DFT results

derived from displacements and Berry phases for the dielectric response (r²SCAN) run on monoclinic FeSrSbO₅ in C2/c finished: lowest IR-active phonon frequency = 68 1/cm
derived from displacements and Berry phases for the dielectric response (r²SCAN+U) run on monoclinic Sr₂MnO₆H₆ in P2₁/c finished: lowest IR-active phonon frequency = 96 1/cm
derived from displacements and Berry phases for the dielectric response (r²SCAN+U) run on monoclinic TiCaF₅ in C2/c finished: lowest IR-active phonon frequency = 115 1/cm
derived from displacements and Berry phases for the dielectric response (r²SCAN+U) run on monoclinic V₂In₂O₇ in C2/m finished: lowest IR-active phonon frequency = 129 1/cm
derived from displacements and Berry phases for the dielectric response (r²SCAN+U) run on monoclinic MnCuO₂ finished: lowest IR-active phonon frequency = 273 1/cm
derived from displacements and Berry phases for the dielectric response (r²SCAN) run on triclinic Zr₅YO₁₂ in P1 finished: lowest IR-active phonon frequency = 91 1/cm
derived from displacements and Berry phases for the dielectric response (r²SCAN+U) run on Zn2Fe3GaO8 in R-3m finished: lowest IR-active phonon frequency = 170 1/cm
derived from displacements and Berry phases for the dielectric response (r²SCAN) run on orthorhombic FeBi₂S₄ in Pnma finished: lowest IR-active phonon frequency = 39 1/cm
derived from displacements and Berry phases for the dielectric response (r²SCAN+U+rVV10) run on rhombohedral WMn₃O₆ in R-3 finished: lowest IR-active phonon frequency = 75 1/cm
derived from displacements and Berry phases for the dielectric response (r²SCAN+U) run on monoclinic Cr₃RbO₈ in C2/m finished: lowest IR-active phonon frequency = 56 1/cm
derived from displacements and Berry phases for the dielectric response (r²SCAN+U) run on tetragonal MnMg₂F₆ in P4₂/mnm finished: lowest IR-active phonon frequency = 159 1/cm
derived from displacements and Berry phases for the dielectric response (r²SCAN+U) run on CuV2O6 in P-1 finished: lowest IR-active phonon frequency = 109 1/cm
derived from displacements and Berry phases for the dielectric response (r²SCAN+U) run on monoclinic TiLiNa₂F₆ in P2₁/c finished: lowest IR-active phonon frequency = 92 1/cm
derived from displacements and Berry phases for the dielectric response (r²SCAN+U) run on orthorhombic TiNaF₄ in Pbcn finished: lowest IR-active phonon frequency = 47 1/cm
derived from displacements and Berry phases for the dielectric response (r²SCAN) run on rhombohedral Sn₂MnCdO₆ in R3 finished: lowest IR-active phonon frequency = 118 1/cm